Crystal, Space group, System, Method, Remark, Result
C, Fd-3m, "Mg on C's site next to Mg on C's site, charge -2, atom: Mg with 6 C at 1.94 to 2.29 Å and 1 Mg at 2.12 Å, part of the defect", PBEsol ΔSCF on r2SCAN geometries, "such values missed their lab check, which had only other elements; one k-point can split like atoms by about 0.3 eV; the frozen core may make Mg's shifts 10 to 20% too large", Mg 2p XPS chemical shift vs. Mg on the C site (q = -2) 1.04 eV
monoclinic hafnium(IV) oxide, "P21/c, no. 14", "complex formed by a magnesium substitutional on hafnium and an yttrium substitutional on hafnium, charge -1, atom: Mg with 7 O at 2.03 to 2.29 Å, part of the defect", PBEsol ΔSCF on r2SCAN geometries, "such values missed their lab check, which had only other elements; the frozen core may make Mg's shifts 10 to 20% too large", Mg 2p XPS chemical shift vs. Mg on the Hf site (q = -2) 0.44 eV